Task: estimate the PBEsol result for the (11-20) surface of BaSr2Cu [R-3m] (8.7 Å film).
Answer: work function φ 2.56 eV

Task: estimate the HSE06 result for Hf₃Ru₄Ta [P4/mmm].
Answer: mean density of states in a window of roughly ±0.4 eV centred on E_F 0.424 states/eV per atom

Task: estimate the r2SCAN result for Zr incorporated on the Mo sublattice (ZrMo) in β-B₂Mo [R3̄m] (sublattice concentration 1/8).
Answer: substitution energy E_sub -0.58 eV

Task: estimate the BEEF-vdW result for the (100) surface of CaAg2GeS4 [I222] (10.2 Å film) (remark: doubtful: it includes the strain energy of another functional's geometry).
Answer: E_surf 0.21 J/m^2

Q: What does LDA give for OSSb₂Se [C2/m] (remark: doubtful: it includes the strain energy of another functional's geometry)?
A: The ΔH_f is -0.72 eV/atom.

Q: What does r2SCAN give for the (100) face of CaN₆Y₃Zr₂ [C2/m] (d_slab = 14.2 Å)?
A: The mean NN distance is 2.291 Å, the slab thickness d between the centres of the outermost atoms is 11.97 Å and the minimum distance between any two atoms is 2.054 Å.

Q: What does HISS give for the (100) face of PdRb₂SSe [Cmc2₁] (d_slab = 7.4 Å) (remark: doubtful: it includes the strain energy of another functional's geometry)?
A: The E_surf is 0.60 J/m^2.

Q: What does r2SCAN give for a neutral Cr vacancy (VCr) in CCrGaTa [P6̄m2] (simulation box of 32 atoms)?
A: The mean radial displacement of the defect's first coordination shell (positive outward) is 0.037 Å and the maximum change in position of a host atom is 0.090 Å.